α-AlF3 [R-3c], nitrogen in an interstitial position (N_{i}) by HSE06 (remark: a lower state may be missing; the guest may have taken a host atom's site; the host's gap may be too narrow; this method missed its lab check) => (-1/-3) charge transition level above the VBM 8.61 eV, (-1/-3) charge transition level below the CBM 1.93 eV
cubic Sc2O3, antimony at the scandium position (Sb_{Sc}), on the 8a site with 6 O neighbours at a mean 2.12 Å by G0W0 from r2SCAN + r2SCAN relaxation energies (remark: the host's gap may be too narrow; not converged with the cell's size; not checked against measurements) => (+2/0) charge transition level above the VBM 3.72 eV
α-Al2O3 [R-3c], B on O's site by G0W0 from r2SCAN + r2SCAN relaxation energies (remark: a charge may not be stable; the host's gap may be too narrow; not converged with the cell's size; not checked against measurements) => (+2/+1) charge transition level above the VBM 4.97 eV, (+1/0) charge transition level above the VBM 5.53 eV
zincblende InP [F-43m], copper at the indium position (Cu_{In}), in its lowest form at each charge by DD-r2SCAN => (-1/-2) charge transition level above the VBM 0.74 eV, pressure coefficient of the (-1/-2) charge transition level with respect to the valence band edge 4 meV/GPa, pressure coefficient of EC − ε(-1/-2) 84 meV/GPa
ceria (CeO2), hydrogen at the oxygen position (H_{O}) by r2SCAN with HSE06 band edges (remark: r2SCAN misplaces the host's 4f levels; a charge may not be stable; the host's gap may be too narrow; this method missed its lab check) => (+3/+1) charge transition level above the VBM 2.37 eV, (+3/+1) charge transition level below the CBM 1.26 eV
fluorine atom replacing sulfur in a free-standing 1T-PtS2 monolayer by dielectric-dependent range-separated hybrid r2SCAN (remark: such values missed their lab check) => (+1/0) charge transition level above the VBM 1.42 eV, (+1/0) charge transition level below the CBM 1.74 eV, ε(+1/0) vs. vacuum -5.84 eV, (0/-1) charge transition level above the VBM 2.53 eV, (0/-1) charge transition level below the CBM 0.63 eV, ε(0/-1) vs. vacuum -4.74 eV
alpha-Ga2O3, sodium at the gallium position (Na_{Ga}) by r2SCAN with HSE06 band edges + a polaron self-interaction correction (remark: the host's gap may be too narrow; the carriers probably lie mostly on the host's atoms) => (-1/-2) charge transition level above the VBM 1.74 eV, (-1/-2) charge transition level below the CBM 2.90 eV
2H-WS2 [P63/mmc], Ge on S's site by G0W0 from r2SCAN + r2SCAN+rVV10 relaxation energies (remark: not converged with the cell's size; not checked against measurements) => (-1/-2) charge transition level above the VBM 1.16 eV
copper atom replacing tin in a free-standing 1T-SnS2 monolayer by HSE06 (remark: the same atoms are lower as another defect; such values missed their lab check) => (+2/+1) charge transition level above the VBM 0.30 eV, (+2/+1) charge transition level below the CBM 2.23 eV, ε(+2/+1) vs. vacuum -7.15 eV, (+1/0) charge transition level above the VBM 0.93 eV, (+1/0) charge transition level below the CBM 1.59 eV, ε(+1/0) vs. vacuum -6.51 eV
wurtzite BeO, boron at the oxygen position (B_{O}) by r2SCAN with HSE06 band edges (remark: an unsure finite-size correction; may be too deep; the host's gap may be too narrow) => (+5/+3) charge transition level above the VBM 1.96 eV, (+5/+3) charge transition level below the CBM 7.60 eV, (+3/+2) charge transition level above the VBM 3.79 eV, (+3/+2) charge transition level below the CBM 5.78 eV
CaF2 [Fm-3m], silicon at the fluorine position (Si_{F}) by G0W0 from r2SCAN + r2SCAN relaxation energies (remark: an unsure finite-size correction; the host's gap may be too narrow; not converged with the cell's size; not checked against measurements) => (+5/+3) charge transition level above the VBM 5.48 eV, (+3/+2) charge transition level above the VBM 6.75 eV
beta-Si3N4 [P63/m], Nb on Si's site, net spin 1 μB at charge 0 and 2 μB at charge -1 by DD-r2SCAN => (0/-1) charge transition level above the VBM 4.39 eV, (0/-1) charge transition level below the CBM 2.56 eV
Nb_W–V_Se complex in free-standing monolayer 2H-WSe2 by HSE06 (remark: depends on the cell's size; such values missed their lab check) => (+1/0) charge transition level above the VBM -0.27 eV, (+1/0) charge transition level below the CBM 2.34 eV, ε(+1/0) vs. vacuum -5.74 eV
Si-I, carbon in an interstitial position (C_{i}) by DD-RSH-CAM (remark: a charge may not be stable; a lower state may be missing; this method missed its lab check) => (0/-1) charge transition level above the VBM 1.02 eV, (0/-1) charge transition level below the CBM 0.07 eV; vs experiment: Si (Fd-3m): defect level above the valence band 1 eV (for C, acceptor (0/-), interstitial), defect level below the conduction band 0.1 eV (for C, interstitial C, acceptor)
Na_B in free-standing monolayer h-BN by r2SCAN+rVV10 + spin-orbit coupling (remark: such values missed their lab check) => (+1/0) charge transition level above the VBM -0.49 eV, ε(+1/0) vs. vacuum -6.53 eV, (0/-1) charge transition level above the VBM 2.82 eV, ε(0/-1) vs. vacuum -3.22 eV, (-1/-2) charge transition level above the VBM 5.08 eV, ε(-1/-2) vs. vacuum -0.96 eV
wurtzite InN [P6_3mc], phosphorus in an interstitial position (P_{i}) by DD-RSH-CAM + a hydrogenic model with r2SCAN's band mass (remark: an unsure finite-size correction; a lower state may be missing; the guest may have taken a host atom's site; this method missed its lab check) => (+5/+4) charge transition level above the VBM 0.55 eV, (+5/+4) charge transition level below the CBM 0.13 eV
rutile (TiO2), copper in an interstitial position (Cu_{i}) by HSE06 (remark: a lower state may be missing; less sure for a partly filled d or f shell; the host's gap is unsure; this method missed its lab check) => (+3/+2) charge transition level above the VBM 0.86 eV, (+3/+2) charge transition level below the CBM 2.55 eV, (+2/+1) charge transition level above the VBM 2.65 eV, (+2/+1) charge transition level below the CBM 0.76 eV, (+1/0) charge transition level above the VBM 3.21 eV, (+1/0) charge transition level below the CBM 0.20 eV
sinoite (Si2ON2), tantalum in an interstitial position (Ta_{i}) by G0W0 from r2SCAN + r2SCAN relaxation energies (remark: a lower state may be missing; spin-orbit coupling matters here, and is left out; less sure for a partly filled d or f shell; the host's gap may be too narrow; not converged with the cell's size; not checked against measurements) => (0/-1) charge transition level above the VBM 5.07 eV, (-1/-2) charge transition level above the VBM 6.17 eV
Au substituting for Mo in free-standing monolayer 2H-MoSe2 by r2SCAN+rVV10 + spin-orbit coupling (remark: its spin or shape changed in this method; such values missed their lab check) => (+2/+1) charge transition level above the VBM -0.74 eV, (+2/+1) charge transition level below the CBM 2.20 eV, ε(+2/+1) vs. vacuum -6.22 eV, (+1/0) charge transition level above the VBM 0.23 eV, (+1/0) charge transition level below the CBM 1.24 eV, ε(+1/0) vs. vacuum -5.25 eV
monoclinic ZrO2 [P21/c], Pb on Zr's site, in its lowest form at each charge by DD-r2SCAN (remark: not checked against measurements) => (0/-2) charge transition level above the VBM 3.55 eV, pressure coefficient of the (0/-2) charge transition level with respect to the valence band edge 41 meV/GPa, pressure coefficient of EC − ε(0/-2) -39 meV/GPa
ZrHfO4 [Cmmm], arsenic at the hafnium position (As_{Hf}) by r2SCAN with HSE06 band edges (remark: the host's gap may be too narrow; this method missed its lab check) => (+1/-1) charge transition level above the VBM 2.65 eV, (+1/-1) charge transition level below the CBM 2.64 eV
zincblende GaP [F-43m], tungsten in an interstitial position (W_{i}) by r2SCAN with HSE06 band edges (remark: a lower state may be missing; spin-orbit coupling matters here, and is left out; less sure for a partly filled d or f shell) => (+2/+1) charge transition level above the VBM 0.52 eV, (+2/+1) charge transition level below the CBM 1.74 eV, (+1/0) charge transition level above the VBM 1.04 eV, (+1/0) charge transition level below the CBM 1.22 eV
monoclinic HfO2, silver at the hafnium position (Ag_{Hf}), net spin 0 μB at charge -1 and 1 μB at charge -2 by r²SCAN (remark: this method missed its lab check) => (-1/-2) charge transition level above the VBM 1.57 eV, (-1/-2) charge transition level below the CBM 3.01 eV
CuAu-I AlGaAs2, platinum at the gallium position (Pt_{Ga}), an ordered alloy by DD-RSH-CAM (remark: spin-orbit coupling matters here, and is left out; less sure for a partly filled d or f shell; a charge may not be stable) => (+2/+1) charge transition level above the VBM 0.01 eV, (+2/+1) charge transition level below the CBM 2.02 eV
GeSi3 [P-4m2], cobalt at the germanium position (Co_{Ge}), an ordered alloy by DD-RSH-CAM (remark: less sure for a partly filled d or f shell; this method missed its lab check) => (0/-1) charge transition level above the VBM 0.38 eV, (0/-1) charge transition level below the CBM 0.52 eV
3R-MoS2 [R3m], nitrogen in an interstitial position (N_{i}) by r2SCAN+rVV10 with HSE06 band edges (remark: a lower state may be missing) => (0/-1) charge transition level above the VBM 0.64 eV, (0/-1) charge transition level below the CBM 0.79 eV
an adatom of Hf on free-standing monolayer 1T-HfSe2 by r2SCAN+rVV10 (remark: depends on the cell's size; such values missed their lab check) => (-1/-2) charge transition level above the VBM 1.23 eV, (-1/-2) charge transition level below the CBM -0.28 eV, ε(-1/-2) vs. vacuum -4.67 eV
Bi_O in free-standing monolayer BiOCl by rev-vdW-DF2 (remark: the same atoms are lower as another defect; one charge is never the lowest in HSE06 (negative U); such values missed their lab check) => (+1/0) charge transition level above the VBM 2.03 eV, (+1/0) charge transition level below the CBM 0.72 eV, ε(+1/0) vs. vacuum -5.63 eV, (0/-1) charge transition level above the VBM 1.77 eV, (0/-1) charge transition level below the CBM 0.98 eV, ε(0/-1) vs. vacuum -5.89 eV
alpha-quartz SiO2 [P3_221], aluminum at the silicon position (Al_{Si}), in its lowest form at each charge by HSE06 (remark: not checked against measurements) => (0/-1) charge transition level above the VBM 1.31 eV, pressure coefficient of the (0/-1) charge transition level with respect to the valence band edge 9 meV/GPa, pressure coefficient of EC − ε(0/-1) 96 meV/GPa
Au substituting for Mo in free-standing monolayer 2H-MoTe2 by HSE06 (remark: the defect holds the carrier little better than the perfect sheet does; such values missed their lab check) => (-1/-2) charge transition level above the VBM 1.69 eV, (-1/-2) charge transition level below the CBM -0.12 eV, ε(-1/-2) vs. vacuum -3.52 eV
isolated Ti adatom on an unsupported InSe monolayer by r2SCAN+rVV10 (remark: such values missed their lab check) => (0/-1) charge transition level above the VBM 2.15 eV, (0/-1) charge transition level below the CBM -0.07 eV, ε(0/-1) vs. vacuum -4.12 eV
wurtzite GaN, nitrogen vacancy (V_{N}), net spin 0 μB at charge +1 and 1 μB at charge 0 by r²SCAN (remark: one charge would lose its carrier to a band; this method missed its lab check) => (+1/0) charge transition level above the VBM 2.43 eV, (+1/0) charge transition level below the CBM -0.07 eV